First-principles data

Q: What does r2SCAN+rVV10 give for Ba2SnSbO6 in P4/mmm?
A: The V/N is 15 Å^3/atom.